DFT results

Q: What does DFT (LDA) give for Zn substituting for Fe in cubic perovskite SrFeO3 [Pm-3m] (1 in 8) (remark: doubtful: it includes the strain energy of another functional's geometry)?
A: The ΔE_sub is 1.08 eV.

Q: What does DFT (PBEsol) give for the point defect Se_Te in Y4As3Te [P63/mmc, no. 194] (1 of 6 replaced)?
A: The ΔE_sub is -0.60 eV.

Q: What does optPBE-vdW give for the point defect Yb_Sc in LiScAuAl [F-43m, no. 216] (1 of 8 replaced) (remark: doubtful)?
A: The ΔE_sub is 0.53 eV.

Task: estimate the PET-MAD-S 1.6 (machine-learned potential) result for the point defect Sn_Al in In6AlN7 [R3m, no. 160] (1 of 4 replaced).
Answer: ΔE_sub 1.97 eV

Task: estimate the DFT (PBEsol) result for the point defect Pb_Nb in beta-niobium subcarbide [P-31m, no. 162] (1 of 18 replaced).
Answer: ΔE_sub 4.40 eV

Q: What does DFT (PBEsol) give for the point defect Ta_Mo in Rb3NaMo2O8 [P-3m1, no. 164] (1 of 6 replaced)?
A: The ΔE_sub is 0.88 eV.

Task: estimate the r2SCAN+rVV10 result for Ru substituting for Rh in Hf3RhCu2Al3 [P31m] (1 in 6).
Answer: ΔE_sub 1.00 eV

Q: What does DFT (r2SCAN) give for Ge substituting for Ga (site 3 of 3) in Ba2MgGa4Al3 [C222] (1 in 12)?
A: The ΔE_sub is -0.25 eV.